Formula, Case, Theory, Remark, ²⁷Al isotropic hyperfine coupling constant [MHz], ²⁷Al anisotropic hyperfine constant b (A∥ = a + 2b) [MHz]
2H-AlN, "pair made of a Zn-for-Al substitution and a Zr-for-Al substitution, charge -1, spin 1/2, about Cs symmetry, nucleus: Al with 4 N at 1.86 to 1.91 Å, 3.32 Å from the atom with the most spin, mean of 2 alike", r2SCAN on HSE06 geometries, the isotropic part lacks core polarization, 12.6, 1.23